- ordered NaTa0.5Nb0.5O3 [R3, rhombohedral], neutral vacant niobium site (Va_{Nb}), cell size N_atoms = 40: AM05 net spin moment of the cell 5 μB, largest spin moment on one atom 0.799 μB
- HfSiS [P4/nmm, tetragonal], neutral vacant sulfur site (Va_{S}), 24-atom supercell at -1% equibiaxial strain parallel to (001), pure elements as reservoirs: DFT (PBE) (remark: doubtful: it includes the strain energy of another functional's geometry) defect formation energy 3.17 eV
- LaSb2 [Cmce, orthorhombic], neutral vacant lanthanum site (Va_{La}), Sb-rich limit, 24-atom supercell: r2SCAN meta-GGA (remark: doubtful: it includes the strain energy of another functional's geometry) defect formation energy 1.31 eV
- GaSbSTe2 [Imm2]: DFT (PBEsol) density 6.231 g/cm³, mean distance to the nearest neighbour 2.821 Å, lattice constant a 4.072 Å, lattice constant b 5.928 Å, lattice constant c 21.14 Å, mean distance from S to its 6 nearest neighbours 2.949 Å
- AlScYN3 [P3m1, trigonal], (11-20) surface plane, 6.4 Å slab: DFT (PBEsol) electron affinity 2.06 eV
- vacancy-ordered double perovskite Rb2SnCl6 [Fm-3m], Bi substituting for Sn, 1 in 4: DFT (PBE) net spin moment of the cell 0.960 μB, largest spin moment on one atom 0.130 μB
- ordered KTa0.5Nb0.5O3 [P4/mmm, tetragonal], neutral hydrogen in an interstitial position (H_{i}), cell size N_atoms = 30: DFT (PBEsol) (remark: doubtful: the moment doesn't fit the electron count, so bands are partly filled on this k-mesh) theoretical widest gap near the Fermi level 1.377 eV, theoretical gap between filled and empty levels 0.000 eV [measured: undoped KTa0.5Nb0.5O3 (alloy): band gap = 3.6 eV]
- ordered Sb2Se1.5Te1.5 [Pmn21, orthorhombic]: DFT-LDA (remark: doubtful: the gap is so narrow that the bands may be inverted) hole mass (harmonic mean over directions) 0.712 m_e
- Li8HfO6 [R-3], N substituting for O, 16.7% N: DFT (PBE) lattice constant a 5.531 Å, lattice constant c 15.63 Å, mean distance from the doped site to its 6 nearest neighbours 2.103 Å, change in volume per atom 2.923 %
- wurtzite GaP [P63mc, hexagonal], (11-20) surface plane, 7.7 Å slab: optB88-vdW (remark: doubtful: it includes the strain energy of another functional's geometry) surface energy 0.84 J/m² [measured: GaP (zinc-blende, F-43m): surface energy = 1.9 J/m² ((110) face)]
- HgTe, (110)-oriented film, approximately 14 Å thick, with S on the outermost Te sites: DFT (PBE) (remark: doubtful: the gap is so narrow that the bands may be crossed or inverted) theoretical smallest direct gap 0.035 eV
- Ge2SSe [P21/m], sheet, 3 layers: rev-vdW-DF2 mean distance to the nearest neighbour 2.482 Å, height between the outermost atoms 13.32 Å, mean spacing of the layers 5.362 Å
- In3AsSb2 [I-4m2], (100) surface, 4.5 Å film: DFT (PBEsol) mean distance to the nearest neighbour 2.698 Å, distance between the film's outermost nuclei 3.316 Å, shortest distance between two atoms 2.583 Å
- ordered In0.6Al0.4P0.6As0.4 [Cm, monoclinic]: PET-MAD-S 1.6 (machine-learned potential) energy of formation -0.49 eV per atom
- ordered In0.6Al0.4P0.4As0.6 [Cm, monoclinic]: r2SCAN meta-GGA volume 25.0 Å³ per atom
- HfZr2N3 [I4/mmm], (001) surface, 6.9 Å film: DFT (PBE) work function 2.15 eV
- TaAs [P63/mmc, hexagonal]: DFT (PBEsol) lattice constant a 3.341 Å, lattice constant c 7.025 Å, density 12.51 g/cm³, mean distance to the nearest neighbour 2.609 Å, mean distance from As to its 6 nearest neighbours 2.609 Å
- AlGaInP3 [Cm, monoclinic], (010) surface plane, 6.0 Å slab: DFT (PBE) surface energy 0.77 J/m²
- Ag3Sn, (100) film, about 7 Å thick, with Pd for the outermost Ag: DFT (PBEsol) work function 4.62 eV
- YB12 [Fm-3m, cubic], (001) surface plane, 11.2 Å slab: DFT (PBE) density of states within about 0.2 eV of the Fermi level 0.169 states/eV per atom
- L12 Fe3Ge, (111) surface plane, 6.3 Å slab: r2SCAN meta-GGA (remark: doubtful) density of states within about 0.2 eV of the Fermi level 1.029 states/eV per atom, spin polarisation near the Fermi level -42.25 %
- Cd, (111) film, about 13 Å thick, with Ge for the outermost Cd: DFT (PBEsol) theoretical band gap 0.00 eV
- W4Re [R-3m], (0001) surface, 9.1 Å film: DFT (PBEsol) surface energy 3.91 J/m²
- InGa2N3 [R3, rhombohedral], phosphorus replacing nitrogen (P_{N}) (site 1 of 4), 1 out of 12: r2SCAN meta-GGA substitution energy 0.85 eV